Simulation summary

| formula | case | theory | remark | core-level Ru 3d5/2 binding-energy shift (relative to the substrate's own line) [eV] | initial-state part of the Ru 3d5/2 shift (relative to the substrate's own line) [eV] | final-state (screening) part of the Ru 3d5/2 shift (relative to the substrate's own line) [eV] |
|---|---|---|---|---|---|---|
| bare RuAl(110) | surface Ru atom (bonded to 6 Al and 4 Ru, and to C of the adsorbate; 0.1 Å above the adsorbate-free surface's top heavy atom; one of 2 alike) beside intact adsorbed CF2, coverage 1.00 per nm² | r2SCAN ΔSCF on r2SCAN+rVV10 geometries | its lab check passed, but had no case like this; at best metastable, as a reacted form is lower | 0.28 | 0.28 | 0.00 |